Calculated properties

[r²SCANh, of the electrons alone, at long wavelengths] BaCaTi2O6 in P4/mmm: birefringence = 0.006, refractive index = 2.322
[B3LYP, of the electrons alone, at long wavelengths] Mg2CdTeSe2 in Cmc21: birefringence = 0.026, refractive index = 2.249
[PBE0, of the electrons alone, at long wavelengths] Cs1 F6 La1 Pb1 in #143: birefringence = 0.017, refractive index = 1.634
[r²SCAN0, of the electrons alone, at long wavelengths] Ba1 O8 P2 Si1 in #12: birefringence = 0.024, refractive index = 1.609